First-principles data

Calculations on an O atom (bonded to 2 Si at 1.62 to 1.63 Å with an angle of 120°; 2.7 Å from the defect's centre; 5.8 Å into the amorphous SiO2 from the interface) at an O vacancy (charge 0; 5.1 Å into the amorphous SiO2 from the interface) in a stack of SiO<sub>2</sub>/Si(111) interface with PBEsol ΔSCF on HSE06 geometries (remark: atoms' shifts narrowly missed their lab check; one small model of the interface) yield a defect-induced shift in the O 1s binding energy of the same atom of 0.12 eV, an O 1s chemical shift due to initial-state effects, relative to the same atom in the defect-free system of 0.22 eV and a final-state relaxation contribution to the O 1s BE shift vs. the same atom with no defect of -0.10 eV.